[r2SCAN] Ho2C2Se in C2/c: bulk modulus = 89 GPa
[r2SCAN] Ba5Al5Sn in P-6m2: crystallographic density D_x = 4.36 g/cm³, E_compound − E_competing phases = -14 meV per atom, cohesive energy = 3.29 eV/atom, total DOS at the Fermi energy = 0.34 per eV per atom
[r2SCAN+rVV10] Ga2AlAsTe3 in Cc: mean atomic volume = 28.5 Å³ per atom
[r2SCAN+rVV10] HoBiSe3 in R3m: mean atomic volume = 28.2 Å³ per atom
[r2SCAN] Heusler Ru2CrGe: mean atomic volume = 13.3 Å³ per atom
[r2SCAN+rVV10] clinopyroxene MgGeO3 in C2/c, (110) surface: surface energy γ = 1.19 J m⁻²
[DD-r2SCANH with spin-orbit coupling] ZrMo2O8 in C2/m: bandgap difference (lowest direct − fundamental, DD-r2SCANH) = 0.15 eV
[r2SCAN] Ti3O(PO4)3 in P2_1/m: mean atomic volume = 13.0 Å³ per atom